First-principles data

| Compound | Space group | Case | Method | Result |
|---|---|---|---|---|
| Nb2Pd intermetallic | Fmmm | - | r2SCAN | abs(CQ) for Pd 46.6 MHz; max. NQR freq. (Pd) 14.0 MHz |
| AuAs2Te | P2/m | - | r2SCAN | bulk modulus 71 GPa |
| La2MgCu3 intermetallic | P-3m1 | - | r2SCAN | unscreened Drude plasma frequency ħω_p 2.95 eV; minimum unscreened ħω_p over polarizations 2.66 eV; ħω of the lowest plasmon 11.58 eV; −ε′/ε″ (633 nm) 0.28; αs (opaque sample) 39 %; visible light transmission (VLT) through a 10 nm film 29 % |
| MnGaAl2 intermetallic | I4/mmm | - | r2SCAN | bulk modulus 86 GPa |
| strontium cobalt tantalum oxide SrCoTaO5 | C2/c | - | r²SCAN+U | principal EFG component Vzz at the Sr site 11.1 ×10²¹ V/m²; EFG asymmetry parameter η at the Sr site 0.10; abs(CQ) for Sr 81.7 MHz; max. NQR freq. (Sr) 13.6 MHz; principal EFG component Vzz at the Co site -14.8 ×10²¹ V/m²; EFG asymmetry parameter η at the Co site 0.36 |
| TiCr5 intermetallic | Cmmm | - | r2SCAN | atomic volume 13.6 Å³ per atom |
| barium gold indium germanide Ba2Au4InGe3 | P-4m2 | - | r2SCAN | unscreened Drude plasma frequency ħω_p 4.59 eV; minimum unscreened ħω_p over polarizations 3.78 eV; ħω of the lowest plasmon 11.61 eV; −ε′/ε″ (633 nm) 0.22; αs (opaque sample) 40 %; visible light transmission (VLT) through a 10 nm film 32 % |
| Ca4CuAg intermetallic | C2/c | - | r2SCAN | abs. cross section per particle volume (small sphere in water, 400–700 nm) 61 μm²/μm³; abs. cross section per particle volume (small sphere in water, 700–1350 nm) 5.1 μm²/μm³ |
| TlAgPuCl6 | P-31c | - | r²SCAN+U | nearest-neighbour Pu–Cl distance 2.62 Å; nearest-neighbour Ag–Cl distance 2.75 Å; nearest-neighbour Tl–Cl distance 3.18 Å |
| yttrium gallium tin bromide YGaSnBr6 | P42nm | 119Sn nuclear gamma resonance (NGR) spectrum | r²SCAN+rVV10 | tin isomer shift referenced to SnO2 or CaSnO3 4.21 mm/s; quadrupole splitting ΔEQ of Sn 0.21 mm/s; principal EFG component Vzz at the Sn site -2.23 ×10²¹ V/m²; EFG asymmetry parameter η at the Sn site 0.97 |
| La6Sb5P | C2/m | - | r²SCAN+rVV10 | atomic volume 33.6 Å³ per atom |
| CsFeP2S7 | C2 | - | r²SCAN+rVV10 shifted to the HSE06 gap | RI (long-wavelength limit) 2.29; electronic dielectric constant 5.26; index of refraction at 589 nm 2.53; long-wavelength birefringence 0.221; Δn at 589 nm 0.404; lowest photon energy with direct absorption coefficient α_dir ≥ 1 μm⁻¹ 2.24 eV |
| LaPd3In2 intermetallic | Pnma | - | r2SCAN | mean Bader charge on lanthanum atoms 1.53 e; mean Bader charge on palladium atoms -0.74 e; mean Bader charge on indium atoms 0.35 e |
| YPtZnGe2 | I-4m2 | - | r2SCAN | Im ε_inter at ħω = 0.5 eV 1.9; Im ε_inter at ħω = 0.75 eV 13; Im ε_inter at ħω = 1 eV 30; Im ε_inter at ħω = 1.25 eV 43; Im ε_inter at ħω = 1.5 eV 30; Im ε_inter at ħω = 2 eV 19 |
| TlRuBrCl6 | P1 | - | r²SCAN+rVV10 | hole effective mass along a direction 3° from [1−10] 1.7 m0; hole effective mass along a direction 27° from [11−1] 14 m0 |
| YPdPb intermetallic | P-62m | - | r2SCAN | intraband plasma frequency 3.03 eV; Fermi velocity vF (rms) 5.01 ×10⁵ m/s; ρ·λ 28.6 ×10⁻¹⁶ Ω m²; ħω_p,min 1.74 eV; largest intraband plasma frequency 4.63 eV; resistivity × MFP along the best axis 13.4 ×10⁻¹⁶ Ω m² |
| BaGaAlO4 | C2 | - | r2SCAN | elastic shear modulus 38.8 GPa; elastic modulus 99.8 GPa; transverse contraction ratio 0.29; crystallographic density Dx 4.60 g/cc; bulk modulus under hydrostatic loading 77.6 GPa; universal elastic anisotropy index 0.44 |
| manganese iron indium nitride Mn2FeInN | P4/mmm | - | r2SCAN | formation energy from the elements -0.24 eV atom⁻¹ |
| BaAgAsTe3 | P21/m | - | r²SCAN+rVV10 | hole effective mass along [010] 0.26 m0; m* of holes at 4° from the a-axis 1.2 m0; mh* (4° from c*) 4.3 m0 |
| HgCrSbCl6 | P312 | - | r²SCAN+U+rVV10 | magnetic moment per atom 0.00 Bohr magnetons per atom |
| RuRhPd | P4/nmm | - | r2SCAN | Im ε_inter at ħω = 0.5 eV 257; Im ε_inter at ħω = 0.75 eV 145; Im ε_inter at ħω = 1 eV 90; Im ε_inter at ħω = 1.25 eV 62; Im ε_inter at ħω = 1.5 eV 47; Im ε_inter at ħω = 2 eV 28 |
| zirconium gold nitride Zr3AuN | Cmcm | - | r2SCAN | avg. Bader vol. (Zr) 15.4 Å3; avg. Bader vol. (Au) 28.7 Å3; avg. Bader vol. (N) 12.8 Å3 |
| copper indium phosphorus selenide (CuInP2Se6) | P-31c | - | r²SCAN+rVV10 | avg. Bader vol. (Cu) 13.2 Å3; avg. Bader vol. (In) 16.9 Å3; avg. Bader vol. (P) 15.0 Å3; avg. Bader vol. (Se) 29.0 Å3 |
| molybdenum oxide tribromide (MoOBr3) | P21/c | - | r²SCAN+U+rVV10 | energy above the ground-state hull 17 meV per atom; crystallographic density Dx 4.59 g/cc |